According to PET-OMat-S (machine-learned potential), CaLa2Zn [P4/mmm] (-1.6% biaxial strain in the (100) plane) has a lowest zone-center optical phonon frequency (negative if imaginary) of 72.60 cm^-1.
At the WC level, HfCoNiSi3 [R3m] (at 8 GPa) shows a density of states within about 0.2 eV of the Fermi energy of 0.345 states/eV per atom.
At the N12 level, CdSiP2 [I-42d] (+0.5% uniaxial strain along [100]) shows an elastic strain energy of 0.106 meV atom⁻¹ and a tension-positive uniaxial stress of 0.426 GPa.
At the hybrid DFT (HSE06) level, D022 niobium trialuminide (-0.8% biaxial strain in the (110) plane) shows a volume per atom of 15.5 A^3/atom.
At the AM05 level, Ti2IrSi2 [Immm] (remark: doubtful: the average over energy may be far from the value at the Fermi level itself, and can even change the other way) shows a density of states within about 0.4 eV of the Fermi energy of 0.728 states/eV per atom.
According to r2SCAN+D4, Ba2SeH2 [P-3m1] has a calculated E_gap of 2.33 eV.
According to DFT (r2SCAN), In5NAs4 [Imm2] (remark: without LO-TO splitting) has a top zone-centre optical mode of 497 cm^-1.
According to PET-MAD-S 1.6 (machine-learned potential), AgZrZn2 [P4/mmm] has a volume per atom of 16.9 A^3/atom.
According to DFT (r2SCAN), TiRhCu [C2/c] has a lowest zone-center optical phonon frequency (negative if imaginary) of 62.99 cm^-1.
At the hybrid DFT (HSE06) level, TiGeSi2O8 [Immm] shows a calculated E_gap of 3.51 eV.
At the DFT (LDA) level, titanium triselenide [P21/m] (remark: without LO-TO splitting) shows a top zone-centre optical mode of 320 cm^-1.
At the PBEsol+U level, KCoSe2 [R-3m] shows a volume per atom of 20.7 A^3/atom.
According to DFT-PBEsol, Nb2Ta3 [C2/m] (on the lattice of Nb2Mo3) has a density of states within about 0.2 eV of the Fermi energy of 1.257 states/eV per atom.
According to PET-OMAD-S (machine-learned potential), MgCdZnSe3 [Cm] has a volume per atom of 25.5 A^3/atom.
According to MACE-MPA-0 (machine-learned potential), ordered Hf0.75Ti0.25P [P3m1] (at 5 GPa) has a volume per atom of 16.6 A^3/atom.
At the DFT-PBEsol level, TaNbAsP [Pmm2] shows a lowest zone-center optical phonon frequency (negative if imaginary) of 72.34 cm^-1.
At the r2SCAN+D3(BJ) level, In2Ga2Se2STe [Cm] shows a formation energy of -0.60 eV per atom.
At the DFT (r2SCAN) level, BaCaMg4Sb2Bi2 [Cm] shows a formation energy of -0.82 eV per atom.
According to DFT (LDA), LuTaSe4 [C2/c] has a calculated E_gap of 0.00 eV.
According to r2SCAN+SOC, LuSc5N6 [P-3m1] has a formation energy of -2.17 eV per atom.
At the DFT-PBEsol level, Zr2P2S [I4/mmm] shows a volume per atom of 29.5 A^3/atom.
According to SevenNet-l3i5+D3(BJ) (machine-learned potential), LaInCu2O4 [P-3m1] has a lowest zone-center optical phonon frequency (negative if imaginary) of 27.68 cm^-1.
According to LC-ωPBE, Mg2Sc2MoWO8 [C2/m] (remark: not the ground state) has a volume per atom of 11.8 A^3/atom.
At the PET-OMAD-S (machine-learned potential) level, Na2InBiI6 [R3] shows a lowest zone-center optical phonon frequency (negative if imaginary) of 25.57 cm^-1.